DFT results

According to GFN1-xTB (tight binding), Ge5Si3 in Cm (remark: without LO-TO splitting) has a top zone-centre optical mode of 327 cm⁻¹.

According to r²SCAN, BaCaAg2Te2F2 in P4mm, no. 99 (at a pressure of 2 GPa) (remark: without LO-TO splitting) has a top zone-centre optical mode of 271 cm⁻¹.

At the MACE-MPA-0 (machine-learned potential) level, Ti5Mo4Al in P4/mmm, no. 123 (remark: without LO-TO splitting) shows a top zone-centre optical mode of 279 cm⁻¹.

According to GGA-PBEsol, Ti2HfNbC4 in P4mm (remark: without LO-TO splitting) has a top zone-centre optical mode of 688 cm⁻¹.

According to GGA-PBEsol, NaIF2 in P63/mmc, no. 194 (remark: without LO-TO splitting) has a top zone-centre optical mode of 469 cm⁻¹.

At the r²SCAN level, CdZn3SeTe3 in Pmm2, no. 25 (remark: without LO-TO splitting) shows a top zone-centre optical mode of 198 cm⁻¹.

According to GGA-PBEsol, Rb2KTeH in P4/mmm, no. 123 (remark: without LO-TO splitting) has a top zone-centre optical mode of 687 cm⁻¹.

At the r²SCAN+D4 level, AcSCl in F-43m (remark: without LO-TO splitting) shows a top zone-centre optical mode of 225 cm⁻¹.